Compound & Space group & System & Functional & Remark & Energy relative to zinc blende [meV/atom] \\
\hline
w-BN & P63mc & - & revPBE+D3(BJ) & - & 19.95 \\
wurtzite ZnS & P6$_3$mc & starting from the wurtzite structure & r²SCAN & doubtful: it includes the strain energy of another functional's geometry & 2.70 \\
CdS & P63/mmc & - & PET-MAD-S 1.6 (machine-learned potential) & - & 110.6 \\